First-principles data

1. rutile GeO2, substitutional Ni impurity at the Ge site (Ni_{Ge}), charge -2, spin 1, about D2h symmetry, nucleus: Ge with 6 O at 1.81 to 1.96 Å, 3.39 Å from the atom with the most spin, mean of 4 alike: PBEsol on HSE06 geometries quadrupole coupling eQVzz/h of ⁷³Ge -11.0 MHz, net spin on the atom (in its Voronoi cell) 0.002 electrons